{"formula": "Ti3PtC2", "sg": "P6_3/mmc", "xc": "DFT (r2SCAN)", "density ρ [g/cc]": 8.27, "decomposition energy (negative if stable) [meV atom⁻¹]": 36, "cohesion energy [eV atom⁻¹]": 6.78, "DOS at EF [per eV per atom]": 0.58}